Formula	Space group	Case	Functional	Work function Φ [eV]
MoAl4	I4/m	(100) surface, 6.5 Å film	LDA	4.7
tetragonal SnAlZn₂Ba	I4mm	(100) face, 11.5 Å film	rev-vdW-DF2	3.7
Ti2Ni3Cu3	R32	(10-10) surface, 5.9 Å film	LDA	4.4
tetragonal AuNb₈	I4/mmm	(110) face, 13.7 Å film	HSE	4.5
monoclinic GaPt₂Si	P2₁/m	(001) face, 18.7 Å film	MS1	4.1
orthorhombic AgPtY	Cmcm	(010) face, 19.0 Å film	rev-vdW-DF2	2.9
La3Ru2Cu4	C2/m	(110) surface, 7.8 Å film	GGA-PBEsol	3.2
tetragonal CoSc₂Si₂	P4/mbm	(100) face, 6.1 Å film	r²SCAN	3.4